Computed values

C2Zr3 in Fddd, #70
functional: r2SCAN
magnetic moment: 0.00 μB per atom

Rb3Al11O18 in C2/m
functional: r2SCAN+rVV10
magnetic moment: 0.00 μB per atom

Cs2PtSTe2 in P-1, #2
functional: r2SCAN+rVV10
magnetic moment: 0.00 μB per atom

Hf2InS6Zr in P-31m, #162
functional: r2SCAN+rVV10
magnetic moment: 0.00 μB per atom